Simulation summary

compound & symmetry & case & method & remark & result \\
\hline
ZrSnPtS$_{6}$ & Cm & two-dimensional (2D) nanosheet, 2L & r2SCAN+rVV10 & - & energy of cleavage 0.32 J/m^2 \\
Rh8Cu & I4/mmm & - & r2SCAN & - & lattice parameter a 8.026 Å; lattice parameter c 3.789 Å; crystallographic density D$_{x}$ 12.07 g/cc; mean nearest-neighbour distance 2.664 Å; smallest interatomic separation 2.659 Å \\
Hf3ZrSb2As2 & P3m1 & neutral As interstitial, 32-atom cell & vdW-DF3-opt2 & - & DOS near E$_{F}$ (about ±0.4 eV) 0.392 states/eV per atom \\
Ga$_{3}$Se$_{2}$S & P3m1 & bismuth-for-sulfur substitution (site 2 of 2), 1/6 substitution & HSE06+D3(BJ) & doubtful & net magnetic moment of the simulation cell (spin only) 1 μ_B \\
Ti$_{5}$Cu$_{3}$Al$_{2}$ & P3m1 & neutral antisite aluminum on the copper sublattice (site 3 of 3), supercell of 40 atoms & r2SCAN & - & DOS near E$_{F}$ (about ±0.4 eV) 0.781 states/eV per atom \\
Ga$_{8}$RhSe$_{7}$ & Pm & intermediate pair & PBEsol+DMFT & - & maximum dynamically screened moment of a d shell in the paramagnetic state 0.117 μ_B; largest instantaneous d-electron local moment 1.149 μ_B \\
MgBeSi$_{2}$As$_{2}$P$_{2}$ & C2 & - & PBEsol & - & atomic volume 19.8 Å³ per atom \\
Nb$_{2}$Au & - & (100)-oriented film, approximately 8 Å thick, with W on the outermost Nb sites & r2SCAN & doubtful: the average over energy may be far from the value at the Fermi level itself, and can even change the other way & DOS near E$_{F}$ (about ±0.2 eV) 0.754 states/eV per atom \\
CaHfIr(100) surface & P4/nmm & t$_{film}$ = 4.5 Å & HSE06 & - & calculated bandgap 0.00 eV \\
Au$_{6}$Ag$_{2}$Zn$_{3}$ & C2/m & platinum-for-silver substitution, 1/6 substitution & r2SCAN+SOC & doubtful & DOS near E$_{F}$ (about ±0.4 eV) 0.260 states/eV per atom \\
Ag$_{3}$ZnIn$_{8}$(111) surface & Pm$\bar{3}$m & t$_{film}$ = 3.8 Å & r2SCAN & - & vacuum work function 4.12 eV \\
CsRbTlSb(100) surface & Imm2 & t$_{film}$ = 4.6 Å & HSE06 & - & calculated bandgap 1.09 eV \\